When Cu2HgZn2Si2Te8 (P-4) is calculated with HSE06 hybrid DFT, the theoretical Eg^dir is 1.39 eV, the density is 5.83 g cm⁻³ and the energy relative to competing phases is 20 meV atom⁻¹.
We ran HSE06 hybrid DFT on Ca2Mg2(CN2)N2 (Pnma) (remark: without LO-TO splitting) and found that its top zone-centre optical mode is 2149 1/cm.
We ran r2SCAN meta-GGA on the (102) surface plane of chalcopyrite AgAlSe2 and found that its surface energy is 0.46 J m-2.
When LiMgTa2O4F (P-6c2) (temperature: 300) is calculated with r2SCAN meta-GGA, the c-axis κ_lat at 300 K from first-principles Boltzmann transport (r²SCAN) is 3.67 W m⁻¹ K⁻¹.